Compound, Symmetry, System, Method, Remark, Formation energy from the elements [eV/atom]
GeSiN₂O, No. 1, "52% unlike-species pairs, P1 ordering", SevenNet-0 (machine-learned potential), -, -1.11
KLaHfTiO₆, No. 216, -, MACE-MPA-0 (machine-learned potential), -, -3.25
CrFeHgZn, P4mm, -, MS2, not the ground state; doubtful: it includes the strain energy of another functional's geometry, 0.27
SrGd₂Ta₂O₉, No. 36, -, PBE+U, -, -3.61